First-principles data

## a Si dangling bond (backed by three O) near the interface of SiO2 on Si0.5Ge0.5(001) strained to Si, 3.6 Å into the amorphous SiO2 from interface 2, total charge 0, reaction: Si-H + H2O → Si-OH + H2
HISS + transition-state theory with a kT/h prefactor results
remark: one path at one site in one model; an end point may not be fully relaxed; the products have a lower arrangement; not checked against measurements
log10 k_−1 (k_−1 in s⁻¹, reverse step, ZPE-corrected) at 125 °C: -14.0
log10 k_−1 (k_−1 in s⁻¹, reverse step, ZPE-corrected) at 400 °C: -2.8